crystal & space group & system & method & remark & result \\
\hline
β-Si3N4(0001) with 6.0 NH2 and 6.0 NH per nm² & - & band of the scissor of NH2 bonded to Si (2 modes per cell) at the reacting site after the step N-H* + SiPh(OMe)3 → N-SiPh(OMe)2* + MeOH, 1.5 nm² cell & r2SCAN+rVV10 & such values missed their lab check in r2SCAN+rVV10; the product may have lower forms & lowest harmonic normal-mode frequency within the band 1522 cm⁻¹; harmonic wave number of the uppermost mode in the band 1528 cm⁻¹ \\
GaN & - & substitutional Al impurity at the Ga site complexed with the Ga vacancy, charge -1, C1 symmetry, local vibrational mode: the 2nd highest of 5, in a phonon gap & r²SCAN & - & fractional contribution to the kinetic energy of the mode from one nitrogen atom located 1.81 Å from the defect aluminum 0.40; fractional contribution of the defect's aluminum atom to the kinetic energy of the mode 0.23; mode kinetic energy fraction on the larger contributor of 2 nearby Ga atoms 0.08; modal KE fraction (nearby Ga, lower value of 2) 0.08; squared amplitude of the normalized mass-weighted eigenvector on a N atom close to the defect 0.05; angle of the mode eigenvector to the crystallographic c axis at the defect's aluminum atom 83 deg \\
bare Rh(111) & - & C atom (bonded to O and 3 C) of intact adsorbed tBuOH, coverage 1.01 per nm² & RPBE ΔSCF on r2SCAN+rVV10 geometries & its lab check passed, but had no case like this & C 1s core-level binding energy relative to E$_F$ (calibrated against one experimental peak) 286.64 eV \\
Bi at the Σ5 (310)[001] symmetric tilt grain boundary in bcc Mo & - & one solute atom per 0.78 nm² & r²SCAN & only its sign was checked against measurements & ΔW$_{sep}$ per solute atom (Rice-Wang), solute at the most stable site of either fracture surface, negative for embrittlement -3.45 eV; ΔW$_{sep}$ (solute at its lowest-energy fracture-surface site) -0.70 J m-2 \\
CH$_3$OH on the cymene-covered Ru(0001) surface (0.6 cymene nm⁻²) & - & 1.59 nm² cell, cymene: p-cymene & optB88-vdW//rev-vdW-DF2 & the same calculation in rev-vdW-DF2 missed its lab check on clean surfaces; the clean surface's cell may differ in width & E$_{ads}$ − E$_{ads}$(clean surface), positive if weaker 0.06 eV \\
Zr substituting for Hf at the (-111) twin boundary in monoclinic HfO2 & - & substituting for Hf 1.8 Å from the boundary plane, charge 0, one solute atom per 1.32 nm² & r²SCAN & not checked against measurements & segregation energy E$_{seg}$ (zero: solute substituting in bulk HfO$_2$, negative: bound) -0.04 eV \\
lone Au adatom at a step of Al(100) whose edge runs along a close-packed row & - & - & transition-state theory on r2SCAN+rVV10 & this method missed its lab check on barriers & per-path rate constant for interlayer hopping down the step at 25 °C 0.0076 s⁻¹; per-path rate constant for interlayer hopping down the step at 100 °C 6.4 s⁻¹; per-path rate constant for interlayer hopping down the step at 250 °C 14000 s⁻¹; per-path rate constant for interlayer hopping down the step at 400 °C 990000 s⁻¹ \\
MgO & Fm-3m & Ar migration by the interstitial mechanism, path: the lowest for long-range travel, charge 0 & GGA-PBEsol & not checked against measurements & migration energy barrier 0.46 eV \\
a Si dangling bond (backed by three O) near the interface of SiO2 on Si0.5Ge0.5(001) strained to Si & - & 3.6 Å into the amorphous SiO2 from interface 2, total charge 0, reaction: Si-H + HCl → Si-Cl + H2 & r2SCAN + transition-state theory with a kT/h prefactor & one path at one site in one model; not checked against measurements & log10(k$_f$/s⁻¹) with zero-point energy correction at 125 °C -6.0; log10(k$_f$/s⁻¹) with zero-point energy correction at 400 °C 2.0 \\
otherwise uncovered (11$\bar{2}$0) surface of InN & - & reaction NH2* → NH* + H* (decomposition of an adsorbed fragment; the group's H moves to a surface N atom that is three or more bonds from its site, and its N atom bonds to a surface In atom that is two bonds from its site) at two bonded surface atoms (In-NH2 and N-H), 1.40 nm² supercell & RPBE//r2SCAN+rVV10 & r2SCAN+rVV10 missed its lab check on barriers & energy barrier 1.12 eV; ΔE‡_rev 0.26 eV \\
lanthanum on hafnium's site in a stack of monoclinic HfO$_2$(010) sandwiched between TiN(001) electrodes with 7.5 more oxygen atoms per nm² & - & in the m-HfO$_2$ dielectric, 10.8 Å from the terminating plane of the electrode at interface 2, first shell of 7 O, density per area 9.4×10¹³ cm⁻² & r²SCAN & one site in one model & q at E$_F$ of the electrode -1 e; change in the electrode's Bader electron count caused by the defect -0.32; Bader charge of the La atom 2.14 e; nearest-neighbor distance of the La atom, to O 2.240 Å \\
bare c(4×4)β-reconstructed GaAs(001) surface & - & reaction NH3(g) → NH2* + H* (dissociative adsorption) at the two atoms of one dimer (bare As and bare As), mid-block dimer, 1.28 nm² periodic cell & r2SCAN+rVV10 & other bonds change too & zero-point correction to ΔE$_{rxn}$, from the separated reactants to the product -0.04 eV \\